Simulation summary

Crystal; Space group; Case; Method; Result
P1 Rh1 Y1; P213, cubic; -; r2SCAN meta-GGA; "Y 4d electron count per atom (filled states) 2.1; occupied Y 4d band centre relative to EF -2.56 eV; Rh 4d electron count per atom (filled states) 8.4; occupied Rh 4d band centre relative to EF -2.99 eV; P 3p electron count per atom (filled states) 3.6; occupied P 3p band centre relative to EF -4.36 eV"
I5 P1 Sr4; C2/m, monoclinic; -; r2SCAN+rVV10; "closest Sr–P contact distance 3.02 angstrom; closest Sr–I contact distance 3.24 angstrom"
C1 Ca2 Co2 P2; C2/m, monoclinic; -; r2SCAN meta-GGA; N(EF) 0.38 per eV per atom
Ba7Ru4O15Cl2; R-3m; -; r2SCAN meta-GGA; enthalpy of formation -2.28 eV per atom
Au1 La2 Pt3 Si4; P-4m2, tetragonal; -; r2SCAN meta-GGA; electronic density of states N(EF) with SO coupling 0.42 per eV per atom
Fe1 H6 Li1 Rb2; P-3m1, trigonal; -; r2SCAN meta-GGA; "hull distance 0.0 meV atom⁻¹; atomization energy per atom 2.45 eV per atom; D_calc 2.78 g/cc"
Sc2O2Se; P-3m1; -; r2SCAN meta-GGA; "bulk modulus divided by modulus of rigidity 1.79; longitudinal wave velocity 7.17 km s⁻¹; shear wave velocity 4.06 km s⁻¹; average sound velocity 4.51 km s⁻¹; Debye temperature TD 553 K; theoretical minimum κL 1.4 W/m-K"
Co2 Mn1 Na2 O6; C2/m, monoclinic; -; r2SCAN+U; "Na-site Vzz -1.41 ×10²¹ V/m²; sodium electric field gradient (EFG) asymmetry parameter 0.20; Na quadrupolar coupling constant CQ (absolute value) 3.53 MHz; position of the highest-frequency peak in the sodium NQR spectrum 1.78 MHz; Co-site Vzz -1.31 ×10²¹ V/m²; cobalt electric field gradient (EFG) asymmetry parameter 0.80"
C13H15NO4Zn; P-1, triclinic; -; r2SCAN+rVV10; "N 2p electron count per atom (filled states) 3.7; centroid of the occupied N 2p PDOS (E_VBM = 0) -5.19 eV; H 1s electron count per atom (filled states) 0.6; centroid of the occupied H 1s PDOS (E_VBM = 0) -5.89 eV; Zn 3d electron count per atom (filled states) 10; centroid of the occupied Zn 3d PDOS (E_VBM = 0) -5.14 eV"
Mg3RuRh2In3; P-62m; -; r2SCAN meta-GGA; "Ru quadrupolar coupling constant CQ (absolute value) 55.0 MHz; position of the highest-frequency peak in the ruthenium NQR spectrum 16.5 MHz; Rh-site Vzz -0.40 ×10²¹ V/m²; rhodium electric field gradient (EFG) asymmetry parameter 0.00; In-site Vzz -13.1 ×10²¹ V/m²; indium electric field gradient (EFG) asymmetry parameter 0.70"
Ag2 Al3 Ba2; C2/m, monoclinic; -; r2SCAN meta-GGA; "second-order elastic constant C44 26.5 GPa; second-order elastic constant C55 9.1 GPa; second-order elastic constant C66 4.2 GPa; second-order elastic constant C15 -8.7 GPa; second-order elastic constant C25 2.4 GPa; second-order elastic constant C35 -1.9 GPa"
Fe2 Nb1 Pt8; C2/m, monoclinic; -; r2SCAN meta-GGA; cell volume per atom 15.0 Å³ per atom
AgSn2Sb2; C2/m; 119Sn Mössbauer spectrum; r2SCAN+rVV10; "Sn Mössbauer shift δ (w.r.t. CaSnO3 or SnO2) 2.61 mm/s; tin quadrupole splitting Δ -0.34 mm/s; Sn-site Vzz 4.07 ×10²¹ V/m²; tin electric field gradient (EFG) asymmetry parameter 0.04"
Cu1 O6 W1 Zn2; P21/c, monoclinic; -; r2SCAN+U; "average Cu Bader charge 1.27 e; average Zn Bader charge 1.39 e; average W Bader charge 3.22 e; average O Bader charge -1.21 e"
Au6 Ba1 Si2; P4/mmm, tetragonal; -; HSE06 hybrid DFT; calculated energy band gap 0.00 eV
Ca3 Ni2 O12 V3; I-42d, tetragonal; -; HSE06 hybrid DFT; calculated energy band gap 1.99 eV
F1 K2 O1 Rb1; P21/m, monoclinic; -; r2SCAN meta-GGA; energy offset between the first and second valence bands 0.01 eV
Cs2 F6 Mg1 Mn1; R3m, rhombohedral; -; r2SCAN+U shifted to the HSE06 gap; "E_onset (direct absorption, α = 1/μm) 6.72 eV; calculated absorption onset relative to the band gap 0.65 eV; E_onset (direct absorption, α = 10/μm) 7.97 eV; optical absorption coefficient for vertical transitions at a wavelength of 589 nm 0.00 per μm; ideal solar cell efficiency for a 0.5 μm thick absorber with direct absorption only 0.0 %"
Cs3 H6 Rh1; Fm-3m, cubic; -; r2SCAN shifted to the HSE06 gap; "n∞ 1.87; high-frequency relative permittivity 3.51; RI at 589 nm 1.92; Abbe number (νd) 24; E_onset (direct absorption, α = 1/μm) 4.87 eV; calculated absorption onset relative to the band gap 0.58 eV"
Co1 Ga2 Hf3 Zr3; P-62m, hexagonal; -; r2SCAN meta-GGA; "absolute value of the spin moment μS at the Co site (SOC included) 0.17 μ_B; total spin magnetic moment with spin-orbit coupling 1.10 μB per formula unit"
Ir1 Mg1 Si1; Pnma, orthorhombic; -; r2SCAN meta-GGA; "Ir 5d electron count per atom (filled states) 8.3; occupied Ir 5d band centre relative to EF -3.50 eV; Si 3p electron count per atom (filled states) 3.2; occupied Si 3p band centre relative to EF -4.34 eV"
Al3 Mg2 Pt4; Cmce, orthorhombic; -; r2SCAN meta-GGA; "spectral width of the hyperbolic regime 0.00 eV; interband ε2 averaged over 800–2500 nm 55"
Cu3 Mn1 S2 Se2; C2, monoclinic; -; HSE06 hybrid DFT; calculated bandgap Eg for a single spin orientation 3.28 eV
La4GeTe3; I4/mmm; -; r2SCAN+rVV10; "CIE L* 61; CIE 1976 a* coordinate 0.00; CIELAB yellow-blue coordinate b* 5; CIELAB chroma 5"